Crystal	Space group	System	Functional	Remark	Result	measured
Li3BiO4	I-42m, #121	-	WC	-	computed minimum direct energy gap 1.429 eV	-
Hf2InP	P63/mmc, #194	-	PET-OMAD-S (machine-learned potential)	-	average volume per atom 20.1 Å3/atom	-
MoO3-II	P21/m	-3% uniaxial strain along [100]	r²SCAN+rVV10	-	maximum first-shell Mo–neighbour separation r_max 1.939 Å; mean transverse strain ε_trans 0.895 %	-
Zr2TiMo9	Immm	-	SevenNet-l3i5 (machine-learned potential)	without LO-TO splitting	highest optical phonon frequency at Γ 252 cm^-1	-
Sc2NiAl3	R-3m	-	MACE-MPA-0 (machine-learned potential)	-	average volume per atom 16.8 Å3/atom	-
FeB	Pnma	no spin	r2SCAN	-	average DOS within approximately ±0.2 eV of the Fermi level 0.877 states/eV per atom	-
L12 FePd3	Pm-3m	-0.8% uniaxial strain along [110]	r2SCAN	-	computed bandgap 0.00 eV	unstrained FePd3 (Pm-3m): band gap 0 eV (a metal, no gap)
Ir8Ge	I4/mmm	+3% biaxial strain in the (110) plane, other dimensions held	PET-OMat-S (machine-learned potential)	-	elastic strain energy 44.87 meV atom⁻¹; average in-plane stress (tensile positive) 15.11 GPa	-
C32H22Br2O2	P-1, #2	-	SCAN	-	computed bandgap 2.82 eV	-
LiNbPt2	P4/mmm, #123	-	HSE06	-	average DOS within approximately ±0.2 eV of the Fermi level 0.408 states/eV per atom	-
Hf2TaTiO8	C222, #21	-	PBEsol	-	average DOS within approximately ±0.4 eV of the Fermi level 0.396 states/eV per atom; spin polarization P close to the Fermi level 48.66 %; largest local magnetic moment (spin contribution) 0.469 μ_B	-
CaAuP	I-4m2, #119	-	PET-OMat-S (machine-learned potential)	-	single-crystal elastic constant C44 23.76 GPa; Poisson's ratio ν_H in the Hill approximation 0.334; longitudinal wave speed c_L in a polycrystal 3.820 km/s; S-wave velocity of the polycrystalline material 1.906 km/s; Θ_D (elastic) 228.4 K	-